r2SCAN run on monoclinic ordered In0.5Ga0.25Al0.25N (Pm, No. 6) (remark: doubtful: it includes the strain energy of another functional's geometry) finished: excess enthalpy over a mechanical mixture of Pm Ga3AlN4 and Pm In3AlN4 = -1.671 meV per atom
GFN1-xTB (tight binding) run on trigonal NbW3S7Se (P3m1, No. 156), Se_S (q = 0) (site 2 of 7), 36 atoms/cell finished: density of electronic states g(E) within roughly 0.4 eV on either side of the Fermi level = 0.277 states/eV per atom
HSE06 run on tetragonal InHF2 (P4/mmm, No. 123), O_F, doped with 25% oxygen finished: theoretical energy gap between occupied and unoccupied states = 1.954 eV, net spin magnetization integrated over the cell = 1 μB, highest spin magnetic moment among all atomic sites = 0.762 μB
PBE run on In3PAsSb (P3m1), (11-20) surface, 6.6 Å film finished: ionization potential (IP) = 4.9 eV